Simulation summary

At the hybrid DFT (HSE06) level, ordered InP0.5Sb0.5 [C2/m, No. 12] shows an average DOS within approximately ±0.2 eV of the Fermi level of 0.393 states/eV per atom, a ⟨vF⟩ of 8.803 10⁵ m/s, a shear modulus (VRH average) of 23.53 GPa, a Hill-averaged Young's modulus of 63.11 GPa, an isotropic Poisson ratio (VRH) of 0.341 and a vL (polycrystal) of 3.855 km/s. According to optB88-vdW, CCrTa [P3m1, No. 156] ((11-20) plane strained biaxially by +1.5%, remaining dimensions unchanged) has an average DOS within approximately ±0.2 eV of the Fermi level of 0.468 states/eV per atom and a ⟨vF⟩ of 3.730 10⁵ m/s. According to hybrid DFT (HSE06), AuLa2PtZn4 [Amm2, No. 38] has an average DOS within approximately ±0.2 eV of the Fermi level of 0.428 states/eV per atom. According to BLYP, C4Si2TiV [P3m1, No. 156] (remark: doubtful: the average over energy may be far from the value at the Fermi level itself, and can even change the other way) has an average DOS within approximately ±0.2 eV of the Fermi level of 0.352 states/eV per atom. At the DFT (r2SCAN) level, GaHfMgZn [Pmmm, No. 47] ((010) plane strained biaxially by +0.75%) shows an average DOS within approximately ±0.2 eV of the Fermi level of 0.317 states/eV per atom, a ⟨vF⟩ of 6.618 10⁵ m/s, a strain energy of 1.117 meV atom⁻¹ and a mean biaxial stress (tension positive) of 1.346 GPa. According to DFT (PBEsol), SnTi3 [Pm-3n, No. 223] has an average DOS within approximately ±0.2 eV of the Fermi level of 1.642 states/eV per atom. According to DFT (r2SCAN), ordered In0.25Ga0.75Sb0.5As0.5 [R3m, No. 160] has an average DOS within approximately ±0.2 eV of the Fermi level of 0.023 states/eV per atom. According to SCAN, IrTa2 [I4/mcm, No. 140] has an average DOS within approximately ±0.2 eV of the Fermi level of 0.882 states/eV per atom.